compound, system, theory, remark, hopping barrier within the (0 0 1) plane [eV]
indium gallium arsenide InGaAs2, "Sn hopping between interstitial positions, ordered zinc-blende, charge state +2", RPA+ on HSE06's orbitals, "In r2SCAN a form with the displaced host atom further from the guest, or the host further rearranged, lies up to 0.1 eV below the lowest compact form; The program warned of gap_may_close", 0.85